[GGA-PBE] rock salt scandium monoantimonide in No. 225: density of states at the Fermi level = 0.174 states/eV per atom, average vF = 6.599 10⁵ m/s
[GGA-PBE] orthorhombic Cu₂FeSn in No. 38: density of states at the Fermi level = 0.589 states/eV per atom, electron spin polarization in an energy window around EF = -34.53 %, largest single-site spin moment (m_max) = 2.365 μB
[PBE+D3(BJ)] hexagonal NbMoS₄ in No. 187, +2% (0001) biaxial strain: density of states at the Fermi level = 0.461 states/eV per atom, strain energy Es = 11.26 meV atom⁻¹, average in-plane stress (tensile positive) = 4.845 GPa
[r2SCAN meta-GGA] tetragonal BaAg₂As₂ in No. 139: density of states at the Fermi level = 0.318 states/eV per atom
[GGA-PBE] WTiO4 in Cmmm, +2.25% uniaxial strain along [001]: density of states at the Fermi level = 0.676 states/eV per atom, strain energy Es = 4.389 meV atom⁻¹, uniaxial stress (tension positive) = 5.517 GPa
[AM05] tetragonal Pb₂TiNbO₆ in No. 123: density of states at the Fermi level = 0.252 states/eV per atom
[GGA-PBEsol] CaHoPd2 in Fm-3m, +3% biaxial strain in the (001) plane (remark: not the ground state; doubtful): density of states at the Fermi level = 2.274 states/eV per atom
[r2SCAN+rVV10] orthorhombic Sn₂PI in No. 26, -2.25% (100) biaxial strain: density of states at the Fermi level = 0.187 states/eV per atom
[GGA-PBEsol] hexagonal MoReS₂Se₂ in No. 187, 6 GPa (remark: doubtful: the cells may be in different spin or electronic states, so their differences needn't come from the stated change): density of states at the Fermi level = 0.712 states/eV per atom
[GFN1-xTB (tight binding)] cubic titanium disulphide (TiS₂) in No. 225, 4 GPa: density of states at the Fermi level = 2.029 states/eV per atom, average vF = 0.841 10⁵ m/s
[DFT-LDA] rhombohedral Si₂CGe in No. 160, +3% uniaxial strain parallel to [0001]: density of states at the Fermi level = 0.221 states/eV per atom, strain energy Es = 9.094 meV atom⁻¹, uniaxial stress (tension positive) = 6.791 GPa
[DFT-LDA] SrCuNiAs2 in I-4m2, +3% uniaxial strain along [100]: density of states at the Fermi level = 0.345 states/eV per atom
[r2SCAN meta-GGA] cubic TiNb in No. 221: density of states at the Fermi level = 2.046 states/eV per atom, relative total energy (Pmmn phase taken as zero) = 4.62 meV atom⁻¹
[RPBE] orthorhombic Nb₃CrN₄ in No. 44: density of states at the Fermi level = 0.371 states/eV per atom
[GGA-PBEsol] rhombohedral gallium sesquiselenide (Ga₂Se₃) in No. 167: density of states at the Fermi level = 0.018 states/eV per atom
[GGA-PBE] tetragonal tantalum(IV) oxide (TaO₂) in No. 141: density of states at the Fermi level = 0.237 states/eV per atom, relative total energy (I41/a phase taken as zero) = 36.94 meV atom⁻¹